{"formula": "orthorhombic lanthanum cobalt bismuth antimonide (La4CoBiSb)", "sg": "Amm2", "case": "+3% strain along [100], no Poisson relaxation", "xc": "r2SCAN+rVV10", "density of states within about 0.2 eV of the Fermi level [states/eV per atom]": 0.666, "energy relative to the unstrained cell [meV/atom]": 9.196, "uniaxial stress, positive in tension [GPa]": 3.113}
{"formula": "NiInSn", "sg": "F-43m", "xc": "PBEsol", "bulk modulus [GPa]": 94}
{"formula": "V4Co5P5", "sg": "I-4", "xc": "PBEsol", "hole mass (harmonic mean over directions) [m_e]": 2.268}
{"formula": "Ruddlesden–Popper Sr3V2O7", "sg": "I4/mmm", "case": "at 3 GPa", "xc": "CHGNet 0.3.0 (machine-learned potential)", "volume [Å³ per atom]": 12.7}
{"formula": "trigonal MoNb2Se4Te2", "sg": "P3m1", "xc": "TM", "density of states within about 0.2 eV of the Fermi level [states/eV per atom]": 0.800}
{"formula": "rhombohedral Ti6CSb", "sg": "R-3", "xc": "MACE-MPA-0 (machine-learned potential)", "shear modulus (Hill average) [GPa]": 57.77, "Young's modulus (Hill average) [GPa]": 150.5, "elastic constant C11 [GPa]": 215.1, "elastic constant C12 [GPa]": 88.24, "elastic constant C13 [GPa]": 79.31, "elastic constant C33 [GPa]": 222.0}
{"formula": "Sr2CaCoS6", "sg": "P21/c", "xc": "r2SCAN", "density [g/cm³]": 3.498, "mean distance to the nearest neighbour [Å]": 2.471, "lattice constant a [Å]": 5.687, "lattice constant b [Å]": 7.417, "lattice constant c [Å]": 11.70, "β of the conventional cell [°]": 116.1}
{"formula": "cubic Ta-Ag-Au compound Ta6AgAu", "sg": "Pm-3", "xc": "SG4", "density of states within about 0.2 eV of the Fermi level [states/eV per atom]": 1.481}
{"formula": "Ge2BiO3", "sg": "C2/m", "xc": "MVS", "density of states within about 0.4 eV of the Fermi level [states/eV per atom]": 0.181}
{"formula": "tetragonal HgCdTl4Si2Te8", "sg": "P-42m", "xc": "PBEsol", "calculated smallest direct gap [eV]": 0.392}
{"formula": "triclinic platinum niobium sulfide (PtNb2S6)", "sg": "P1", "xc": "optB88-vdW", "remark": "doubtful: it includes the strain energy of another functional's geometry", "energy of formation [eV per atom]": -1.01}
{"formula": "tetragonal Mn-Rh-Pb compound MnRh2Pb4", "sg": "P4/mmm", "xc": "HSE06", "remark": "not the ground state", "bulk modulus [GPa]": 85}